First-principles data

Mg2Y3Zn in P-3m1 by r²SCAN -> theoretical band gap 0.00 eV
fluorite-type PtSn2 by HSE06 (remark: doubtful) -> density of electronic states g(E) within roughly 0.4 eV on either side of the Fermi level 0.365 states/eV per atom
CaLaAuCu in F-43m, #216 by r²SCAN -> c44 23.74 GPa, Voigt-Reuss-Hill Poisson ratio ν_VRH 0.327, longitudinal sound velocity vl (polycrystalline) 3.470 km s⁻¹, transverse sound velocity vt of the polycrystalline aggregate 1.760 km s⁻¹, Debye temperature from elastic constants 202.9 K
Co3NiGeSi3 in R3, #146 by r²SCAN -> density of electronic states g(E) within roughly 0.2 eV on either side of the Fermi level 0.383 states/eV per atom
BaPdO3 in P6322 by PBEsol -> mh* (harmonic average over directions) 2.041 m_0, modulus of rigidity (Hill average) 34.50 GPa, E_VRH 91.97 GPa, c11 115.6 GPa, c12 71.08 GPa
NaSnBr3 in Cmc21, +0.5% biaxial strain in the (010) plane by r2SCAN+rVV10 -> V/N 31.7 A^3/atom
YLuO3 in Pnma by PET-OMAD-S+D3(BJ) (machine-learned potential) -> V/N 13.1 A^3/atom
MgZr3 in I4/mmm, -1.5% biaxial strain in the (001) plane by PBEsol -> V/N 21.2 A^3/atom
RhCoP in F-43m, #216 by rev-vdW-DF2 -> enthalpy of formation -0.61 eV/atom
InB3P2As2 in Cm, #8 by PBEsol -> theoretical density 4.812 g/cm^3, nearest-neighbor distance averaged over all atoms 2.052 angstrom, unit-cell parameter a 11.65 angstrom, lattice parameter b 3.464 angstrom, cell length c 6.217 angstrom, angle β between the conventional lattice vectors a and c 99.02 °
AlB2 in P6/mmm by r²SCAN -> bulk resistivity at room temperature 4.0 micro-ohm cm
ordered Sn0.25Si0.75 in Pmmn, #59, -4.5% uniaxial deformation along [010], cell otherwise fixed by LDA (remark: doubtful: the gap is so narrow that the bands may be crossed or inverted) -> theoretical direct gap Eg,dir 0.071 eV
BeZn3Se4 in R3m by PBEsol -> enthalpy of formation -0.67 eV/atom
ZnGa2SeS3 in Cm, #8 by r²SCAN -> theoretical band gap 2.11 eV
KLiCdS2 in I-4m2, #119 by HSE06 -> theoretical direct gap Eg,dir 2.963 eV
Ca8Cd3Ag in P422 by r²SCAN (remark: without LO-TO splitting) -> highest-frequency Γ mode without LO–TO splitting 164 cm-1
TiPt6Pd in P4/mmm, at 5 GPa by rMS-RPBEl -> V/N 14.6 A^3/atom
LiNbOsPb in F-43m by MACE-MPA-0+D3(BJ) (machine-learned potential) (remark: without LO-TO splitting) -> highest-frequency Γ mode without LO–TO splitting 380 cm-1
AuSbS in Pmn2_1, #31 by r²SCAN (remark: doubtful: it relaxed to a cell whose proportions differ from the given one's by over 8%) -> enthalpy of formation -0.14 eV/atom
AgSn in P2/m, #10 by rev-vdW-DF2 -> density of electronic states g(E) within roughly 0.4 eV on either side of the Fermi level 0.339 states/eV per atom
WRhPt in Imm2, #44 by MS-PBEl -> V/N 14.6 A^3/atom
Sr2Ag2PAs in P-6m2, #187 by optB86b-vdW -> V/N 23.8 A^3/atom
Cs2HgGeCl6 in Fm-3m, #225 by r²SCAN -> electron effective mass m* 0.23 m_0
Sc2SiGeSe6 in R3, #146, (0001) in-plane biaxial strain of -1.5% by MACE-MPA-0+D3(BJ) (machine-learned potential) -> min. optical phonon freq. at Γ (imag. as negative) 73.25 cm-1